First-principles data

Within harmonic transition-state theory on r2SCAN+rVV10//rev-vdW-DF2, the surface reaction MoCl5_ad → MoCl4_ad + Cl_ad on Si-terminated Mo3Si(110) in the presence of 14.8 coadsorbed H per nm² (1.35 nm² cell) (remark: the same calculation in rev-vdW-DF2 missed its lab check on clean surfaces' barriers; the layer rearranges into a higher form than its reference, and a lower one may exist; a lower path, on which other bonds change too, may exist; any barrier to entering the layer is left out; may be too fast, as any rise to the separated fragments isn't counted) is found to have a log10 of the reactive sticking probability at 300 °C, assuming no blocking by the layer of 0.0. the reaction (CH3)2NNH2* → N(CH3)2* + NH2* on Rh(111) precovered with 1.9 (MeCp) per nm² (1.57 nm² cell) was studied in harmonic transition-state theory on r2SCAN+rVV10//rev-vdW-DF2 (remark: the same calculation in rev-vdW-DF2 missed its lab check on clean surfaces' barriers; any barrier to entering the layer is left out; the slab's lower magnetic state isn't used; may be too fast, as any rise to the separated fragments isn't counted), where its log10 of the reactive sticking probability at 300 °C, assuming no blocking by the layer equals 0.0.